Calculated properties

Q: What does DD-PBE0 on HSE06 geometries give for an antimony dopant on a nitrogen site (Sb(N)) in AlN (charge +3, spin 3/2, about C3v symmetry, nucleus: Al with 4 N at 1.87 to 1.98 Å, 1 Sb at 2.54 Å and 3 Al at 2.55 Å, 2.54 Å from the atom with the most spin) (remark: the ground state is unsure; the isotropic part lacks core polarization)?
A: The ²⁷Al isotropic hyperfine coupling constant is -13.9 MHz and the axial part b of the aluminum-27 hyperfine interaction (A∥ = A_iso + 2b) is 1.16 MHz.

Task: estimate the HSE06 hybrid DFT result for N on O's site next to Si on Al's site in α-Al2O3 in R-3c (charge +1, spin 1/2, about C1 symmetry, nucleus: Al with 5 O at 1.86 to 1.97 Å and 1 N at 1.93 Å, 1.93 Å from the atom with the most spin) (remark: the isotropic part lacks core polarization).
Answer: ²⁷Al isotropic hyperfine coupling constant -20.3 MHz and axial part b of the aluminum-27 hyperfine interaction (A∥ = A_iso + 2b) 1.32 MHz